First-principles data

Task: estimate the GGA-PBE result for monoclinic hafnium(IV) oxide (P2₁/c, #14) (+1.6% uniaxial deformation along [010]).
Answer: longest Hf–X distance (X = first-shell neighbor) 2.284 Å and mean transverse strain ε_trans -0.625 %

Task: estimate the r²SCAN result for WHfSi2O8 (Imm2) (-1% biaxial strain in the (001) plane).
Answer: longest Hf–X distance (X = first-shell neighbor) 2.207 Å and εzz (z normal to the (001) plane) 0.567 %

Q: What does GGA-PBEsol give for orthorhombic HfZr₃O₈ (Pmm2, #25) (-1.5% uniaxial deformation along [100])?
A: The longest Hf–X distance (X = first-shell neighbor) is 2.069 Å and the mean transverse strain ε_trans is 0.523 %.

Task: estimate the PBE+D3(BJ) result for monoclinic SnHfS₂Se₂ (Pm, #6) (+1% uniaxial deformation along [001]).
Answer: longest Hf–X distance (X = first-shell neighbor) 2.755 Å and mean transverse strain ε_trans -0.250 %